DFT results

Within r2SCAN, cubic Bi1 Co1 Sc1 in F-43m is found to have a V/N of 20.3 Å³/atom.